Calculated properties

TiNbO4 [Cmmm, No. 65], (100) facet, 13.2 Å film / CHGNet 0.3.0 (machine-learned potential) / surface energy per unit area: 0.5 J/m^2
ScYN2 [P4/mmm, No. 123], (110) facet, 11.7 Å film / PBE (remark: doubtful: it includes the strain energy of another functional's geometry) / surface energy per unit area: 0.9 J/m^2